Simulation summary

With PBE+U, we obtain for Li$_2$Mn$_3$RhO$_8$ in R$\bar{3}$m a formation energy of -1.9 eV/atom.

With vdW-DF-cx, we obtain for NbWSe$_4$ in P$\bar{6}$m2 (remark: doubtful: it includes the strain energy of another functional's geometry) a formation energy of -0.7 eV/atom.

With PBE, we obtain for In2SbAs in P-4m2 a formation energy of -0.2 eV/atom.

With LDA, we obtain for ordered MgS$_{0.8}$Se$_{0.2}$ in I4/mmm a formation energy of -1.5 eV/atom.

With MS2, we obtain for titanium orthosilicate (TiSiO$_4$) in Cmmm (remark: doubtful: it includes the strain energy of another functional's geometry) a formation energy of -2.8 eV/atom.

Calculations on HfZrIn in Ima2 with LDA yield a formation energy of -0.2 eV/atom.

With r²SCAN+SOC, we obtain for ZrW$_2$N$_3$ in I4/mmm a formation energy of -0.5 eV/atom.

With PBEsol, we obtain for Ag4PdCoSn2 in Pm a formation energy of 0.0 eV/atom.

Calculations on Zr2CN in R-3m with LDA (remark: doubtful: it includes the strain energy of another functional's geometry) yield a formation energy of -1.6 eV/atom.

With MACE-MPA-0 (machine-learned potential), we obtain for TaW2B6 in P6/mmm a formation energy of -0.3 eV/atom.

Calculations on CSn$_3$ in Pm with LDA (remark: doubtful: it includes the strain energy of another functional's geometry) yield a formation energy of 0.5 eV/atom.

With r²SCAN, we obtain for AgLi$_3$Se$_2$ in R$\bar{3}$m a formation energy of -0.9 eV/atom.